Computed values

crystal, symmetry, theory, remark, E_f [eV per atom]
trigonal RaBi2O6, P-31m, DFT-PBEsol, -, -1.40
Ag2ZnGeS2Se2, Fmm2, hybrid DFT (HSE06), -, -0.43
orthorhombic LaLuSe3, Pnma, r²SCAN+D3(BJ)-ATM, -, -2.25
tetragonal TiPt2Cu, I4/mmm, rSCAN, doubtful: it includes the strain energy of another functional's geometry, -0.82
orthorhombic ZrNb2WP4, Pmm2, DFT-PBEsol, -, -1.00
rhombohedral Rb2AuI, R-3m, DFT (r2SCAN), -, -1.04
inverse spinel magnesium orthostannate, Imma, DFT (r2SCAN), -, -2.55
Sn3GeSi6, R3m, LAK, doubtful: it includes the strain energy of another functional's geometry, 0.20
orthorhombic BaScAgTeSe2, Cmc2_1, DFT-PBEsol, -, -1.35
tetragonal Ag2CaSiTe4, I-42m, r²SCAN+SOC, doubtful: it includes the strain energy of another functional's geometry, -0.49
trigonal Ba5V4O15, P-3m1, r²SCAN+D3(BJ), -, -2.98
Pb2Sn2SeSTe2, Pm, SOGGA11, -, -0.42
TaRu5Si4, P4/mmm, DFT-PBEsol, -, -0.66
rhombohedral BaLa2HfO6, R3, DFT (r2SCAN), -, -3.54
hexagonal CaRh3InGe, P-6m2, hybrid DFT (HSE06), -, -0.67
hexagonal AgCu2Pt, P-6m2, DFT (LDA), -, 0.01
CuNiSb, F-43m, DFT (LDA), -, -0.10
trigonal Sc3As2S, P-3m1, RPA@r²SCAN, doubtful: it includes the strain energy of another functional's geometry, -1.70
trigonal NiSbTe, P3m1, hybrid DFT (HSE06), doubtful: it includes the strain energy of another functional's geometry, -0.23
Te4As3PSe2, Cm, SCAN+rVV10, -, 0.00
inverse perovskite Ba3PbO, -, revTPSS, -, -1.43
monoclinic ordered Na1.75Li0.25S, Pm, hybrid DFT (HSE06), -, -1.17
orthorhombic NbMoCuAl5, Pmm2, MACE-MPA-0 (machine-learned potential), -, -0.33
tetragonal Ni5GeAl, P4/mmm, TM, -, -0.19